{"formula": "monoclinic HfO2", "sg": "P21/c", "case": "Re on Hf's site, net spin 2 μB at charge +1 and 3 μB at charge 0", "xc": "HSE06", "remark": "a lower electronic state was found; such values missed their lab check", "Franck–Condon relaxation energy in charge state +1 after a vertical transition from charge state 0 [eV]": 1.46, "S (q = +1, from the q = 0 geometry)": 39, "ħω_eff, charge state q = +1, along the +1/0 configuration coordinate [meV]": 33, "Franck–Condon relaxation energy in charge state 0 after a vertical transition from charge state +1 [eV]": 1.66, "S (q = 0, from the q = +1 geometry)": 60, "ħω_eff, charge state q = 0, along the +1/0 configuration coordinate [meV]": 24}